{"formula": "NbWMo2", "sg": "Fm-3m", "case": "neutral Nb vacancy, 32-atom cell, from the pure elements", "xc": "HSE", "remark": "doubtful: it includes the strain energy of another functional's geometry", "defect formation energy [eV]": 5.05}
{"formula": "orthorhombic Ti2NbAl9", "sg": "Immm, orthorhombic", "case": "V_Al⁰ (site 3 of 4), relative to the pure elements, supercell of 36 atoms", "xc": "HSE", "remark": "doubtful: it includes the strain energy of another functional's geometry", "defect formation energy [eV]": 2.89}
{"formula": "MgLa3Al2", "sg": "P-3m1", "case": "neutral La vacancy (next to 4 Al and 4 Mg), 48-atom cell, from the pure elements", "xc": "PBEsol+D3(BJ)", "remark": "doubtful: it includes the strain energy of another functional's geometry", "defect formation energy [eV]": 2.06}
{"formula": "Y2Sc4AlN7", "sg": "R-3m", "case": "neutral Li interstitial, 42-atom cell, from the pure elements", "xc": "AM05", "remark": "doubtful: it includes the strain energy of another functional's geometry", "defect formation energy [eV]": 1.76}
{"formula": "triclinic In5AlAs4Sb2", "sg": "P1, triclinic", "case": "Al_As⁰ (site 2 of 4), relative to the pure elements, supercell of 24 atoms", "xc": "PBEsol+D3(BJ)", "remark": "doubtful: it includes the strain energy of another functional's geometry", "defect formation energy [eV]": 2.14}
{"formula": "TiWRu3Co3", "sg": "P4mm", "case": "neutral Ti-on-Co antisite (next to 6 Co, 2 Ru, 2 Ti and 2 W), 32-atom cell, from the pure elements", "xc": "r2SCAN+rVV10", "defect formation energy [eV]": -0.20}
{"formula": "SrMg2AuGa", "sg": "I4mm", "case": "neutral Mg-on-Ga antisite, 25-atom cell, from the pure elements", "xc": "OFR2", "remark": "doubtful: it includes the strain energy of another functional's geometry", "defect formation energy [eV]": 0.81}
{"formula": "trigonal Ba2Sr7", "sg": "P-3m1, trigonal", "case": "V_Sr⁰ (next to 3 Ba and 5 Sr), supercell of 36 atoms, under barium-rich conditions", "xc": "HSE", "remark": "doubtful: it includes the strain energy of another functional's geometry", "defect formation energy [eV]": 0.77}
{"formula": "tetragonal CaYPd6", "sg": "P4/mmm, tetragonal", "case": "V_Pd⁰ (next to 8 Pd and 4 Y), relative to the pure elements, supercell of 32 atoms", "xc": "r2SCAN+SOC", "remark": "doubtful: it includes the strain energy of another functional's geometry", "defect formation energy [eV]": 1.37}
{"formula": "Ta2W2Se7Te", "sg": "Pm", "case": "neutral W vacancy (next to 4 Se and 2 Te), 24-atom cell, from the pure elements", "xc": "r2SCAN+rVV10", "defect formation energy [eV]": 2.49}
{"formula": "hexagonal Zr2PtPdGa2", "sg": "P-6m2, hexagonal", "case": "V_Ga⁰ (next to 3 Pt), relative to the pure elements, supercell of 36 atoms", "xc": "GGA-PBEsol", "defect formation energy [eV]": 2.46}
{"formula": "cubic Sr6NbO8", "sg": "Fm-3m, cubic", "case": "V_O⁰ (5-fold site), relative to the pure elements, supercell of 30 atoms", "xc": "r²SCAN", "defect formation energy [eV]": 6.53}
{"formula": "orthorhombic HfWSi", "sg": "Pnma, orthorhombic", "case": "V_Hf⁰, relative to the pure elements, supercell of 24 atoms", "xc": "GGA-PBEsol", "defect formation energy [eV]": 4.06}
{"formula": "tetragonal Sr2Rh4InAs3", "sg": "P-4m2, tetragonal", "case": "V_Rh⁰ (site 1 of 3), relative to the pure elements, supercell of 30 atoms", "xc": "r2SCAN+D3(BJ)", "defect formation energy [eV]": 1.17}
{"formula": "rhombohedral InGa6P7", "sg": "R3m, rhombohedral", "case": "V_Ga⁰ (site 6 of 6), relative to the pure elements, supercell of 42 atoms", "xc": "MACE-MPA-0+D3(BJ) (machine-learned potential)", "defect formation energy [eV]": 3.08}
{"formula": "rhombohedral RbSbTe2", "sg": "R-3m, rhombohedral", "case": "F_i⁰, relative to the pure elements, supercell of 28 atoms", "xc": "GGA-PBEsol", "defect formation energy [eV]": -2.54}